Zr2BiAs [R-3m] by r2SCAN+rVV10 => enthalpy of formation -0.9 eV atom⁻¹
NbZrTi2O8 [P422] by DFT-PBEsol => volume 10 Å³/atom
Fe1 Lu1 O6 Sr2 [Fm-3m], ε_biax = +2% in the (001) plane, all other strains zero by PBEsol+DMFT (remark: not the ground state) => theoretical bandgap 1.9 eV
WMoP2As2 [Cm] by DFT-PBEsol => volume 16 Å³/atom